First-principles data

crystal & space group & system & theory & calculated VBM–CBM gap [eV] \\
\hline
C$_6$H$_{12}$Se$_2$ & P$\bar{1}$ & - & HSE06+D3 & 2.8 \\
WAu$_5$Pd$_2$ & Fmmm & - & r²SCAN & 0.0 \\
LiLuCl$_4$ & I4$_1$/a & - & LDA & 4.5 \\
NaInGa4Se8 & P-42m & - & HSE & 1.6 \\
Cu$_2$RhI$_6$ & R$\bar{3}$ & - & r2SCAN+D3(BJ) & 0.0 \\
GaAl$_2$As$_3$ & P3m1 & (0001) biaxial strain, ε = +2.4% & r²SCAN & 1.2 \\
ordered Sr$_{0.5}$Ca$_{0.5}$AgO$_2$ & P$\bar{1}$ & - & HSE & 1.5 \\
PtPdNi2SiGe3 & Pm & -0.8% uniaxial strain along [001] & optB88-vdW & 0.0 \\